{"formula": "MgPSe3", "sg": "R-3", "case": "sheet, 2 layers", "xc": "HSE06+D3", "EA [eV]": 3.51}